r²SCAN run on strontium magnesium copper silicide (SrMgCu2Si2) (space group #164) finished: abs(CQ) for Mg = 2.20 MHz, frequency of the uppermost Mg NQR line = 0.660 MHz, Vzz at the Cu nucleus = 3.46 ×10²¹ V/m², η of the EFG at Cu = 0.00, abs(CQ) for Cu = 18.4 MHz, frequency of the uppermost Cu NQR line = 9.20 MHz
r²SCAN run on barium palladium silicide (BaPd2Si2) (space group #63) finished: bare conduction-electron plasma energy Ep = 3.44 eV, minimum Drude plasma frequency over polarization directions = 3.07 eV, lowest bulk plasmon energy = 11.60 eV, plasmonic FOM (−Re ε/Im ε) at 633 nm = 0.03, solar absorptivity of the opaque material = 52 %, visible light transmittance of a 10 nm film = 34 %
r2SCAN+U run on Cs2Co3ScF12 (space group P-1) finished: θCW = -160 K
r²SCAN run on Sr2MgSn2 (space group C2/m) finished: imaginary part of the dielectric constant due to interband transitions at 3 eV = 15, imaginary part of the dielectric constant due to interband transitions at 5 eV = 4.6
r²SCAN run on intermetallic Y2Pd5Zn2In (space group #127) finished: density of states at the Fermi energy = 0.45 per eV per atom
r²SCAN run on K2Pd(CN)4 (space group P21/c) finished: pressure derivative of the band gap = -65.7 meV/GPa, calculated V(dE_g/dV) = 0.81 eV, calculated V(∂Eg^dir/∂V) = 0.81 eV, bulk modulus = 12.4 GPa
r²SCAN run on Ca2Pd2Sn (space group Immm) finished: imaginary part of the dielectric constant due to interband transitions at 3 eV = 6.7, imaginary part of the dielectric constant due to interband transitions at 5 eV = 5.3
r²SCAN run on TlTiWO5F (space group Ima2) finished: calculated energy band gap = 3.39 eV
HSE06 run on BaPtP2 (space group Cm) finished: calculated energy band gap = 0.25 eV
r²SCAN run on barium strontium hydride (BaSr4H10) (space group #166) finished: r2SCAN gap without SOC = 1.21 eV
r²SCAN run on BaYPuO6 (space group P-31c) finished: Pu magnetic moment = 1.16 Bohr magnetons, O magnetic moment = -0.06 Bohr magnetons
r2SCAN+U run on BaNi(CO3)2 (space group #166) finished: shortest C–O bond length = 1.28 Å, shortest Ni–O bond length = 2.05 Å, shortest Ba–O bond length = 2.92 Å
r2SCAN+rVV10 run on C8H16CuN8Ni (space group P-1) finished: elastic stiffness C44 = 10.6 GPa, elastic stiffness C55 = 10.5 GPa, elastic stiffness C66 = 9.2 GPa, elastic stiffness C14 = 0.8 GPa, elastic stiffness C15 = 1.4 GPa, elastic stiffness C16 = -2.3 GPa
r²SCAN run on intermetallic Ba3Sn8Bi (space group #156) finished: formation energy from the elements = -0.39 eV/atom
r²SCAN run on rubidium rhodium fluoride (Rb6RhF12) (space group #2) finished: volume = 19.0 A^3/atom
r²SCAN run on intermetallic Sc6GaSn2 (space group #189) finished: net spin moment = 0.56 μ_B/atom